DFT results

Cu3 Li1 O8 U1 in P3m1 was studied in r2SCAN meta-GGA, where its magnetization M equals 0.00 μ_B/atom.
CsAgF6 in R-3 was studied in r²SCAN+rVV10, where its magnetization M equals 0.00 μ_B/atom.
Co1 Ta8 Te1 in P4/nmm was studied in r²SCAN+rVV10, where its magnetization M equals 0.13 μ_B/atom.
Within r2SCAN meta-GGA, As7 Re3 in Im$\bar{3}$m is found to have a magnetization M of 0.00 μ_B/atom.
Within r2SCAN meta-GGA, Al1 Be1 Co1 in I4mm (remark: the magnetic order is undecided) is found to have a magnetization M of 0.11 μ_B/atom.
Cl4 O3 U2 in P2/m was studied in r²SCAN+rVV10, where its magnetization M equals 0.00 μ_B/atom.
Br2 Cr1 F2 K1 in C2/c was studied in r²SCAN+U (remark: the magnetic order is undecided), where its magnetization M equals 0.50 μ_B/atom.
Fe4Co2NiIr in P4mm was studied in r2SCAN meta-GGA, where its magnetization M equals 2.21 μ_B/atom.